Simulation summary

When B2 MgAu is calculated with r2SCAN, the electronic DOS in a window of about ±0.2 eV centered on the Fermi energy is 0.259 states/eV per atom, the average vF is 13.65 10⁵ m/s, the direction-averaged Drude plasma frequency is 8.977 eV and the orientationally averaged ρλ figure of merit is 8.853 10⁻¹⁶ Ω m².